Computed values

We ran DFT (r2SCAN) on NiAs-type TiTe (P63/mmc) (at 1.5 GPa) and found that its density of states within about 0.2 eV of the Fermi energy is 0.708 states/eV per atom and its Fermi-surface average of vF is 2.129 10⁵ m/s.
When Ni3B2 (Immm) is calculated with hybrid DFT (HSE06), the density of states within about 0.2 eV of the Fermi energy is 0.210 states/eV per atom.